Calculations on BiScSeTe$_{2}$ (R3m, rhombohedral) with PET-MAD-S 1.6+D3(BJ) (machine-learned potential) (remark: without LO-TO splitting) yield a highest zone-center phonon of 241 cm-1.